DFT results

one Ag adatom on unsupported monolayer 1H-MoS$_{2}$ with both S sites of one vertical column occupied by O / HSE06+rVV10 on r2SCAN+rVV10 geometries (remark: the same calculation in r2SCAN+rVV10 missed its lab check) / binding energy at the most stable site, relative to the free atom (positive = bound) 0.72 eV / saddle-point energy for permeation relative to the free atom 4.81 eV / lowest-energy-site energy with respect to an adatom on the pristine monolayer 0.00 eV / saddle-point energy for permeation through the sheet, relative to an adatom on the pristine sheet 5.53 eV
single Sn atom on freestanding pristine monolayer 1T-ZrS$_{2}$ / r2SCAN+rVV10 (remark: this method missed its lab check; may not be converged) / binding energy at the most stable site, relative to the free atom (positive = bound) 2.45 eV / saddle-point energy for permeation relative to the free atom 1.63 eV / energy at the most stable site relative to bulk Sn 0.94 eV / energy of the penetration transition state referenced to bulk Sn 5.02 eV